According to HSE06, on the structure from r²SCAN+rVV10, ZnBe2MoN4 (I-4) has a high-frequency dielectric constant (HSE06) of 6.48.